| compound | space group | theory | remark | result |
|---|---|---|---|---|
| PaAsSe | P4/nmm, No. 129 | mBEEF | doubtful | ΔE$_{f}$ -1.08 eV per atom |
| MnFe$_{2}$Sn$_{3}$ | Cmmm, No. 65 | PET-OMat-S (machine-learned potential) | - | average volume per atom 18.4 Å³ per atom |